Computed values

r2SCAN+rVV10 gives a freestanding Hf0.5Zr0.5O2 membrane with (010) faces and 4 cation layers, derived from the antipolar orthorhombic Pbca polymorph (indexed on a 10.0 × 5.2 × 5.1 Å cell, Hf and Zr in alternate planes, bare) (remark: not checked against measurements) an in-plane surface stress τ in the direction of the 5.06 Å cell vector (positive in tension) of -2.29 N/m, a surface stress in the in-plane direction orthogonal to the 5.06 Å edge of the surface cell (positive values tensile) of -4.52 N/m and a magnitude of the shear component of the surface stress along the 5.06 Å axis of 0.00 N/m.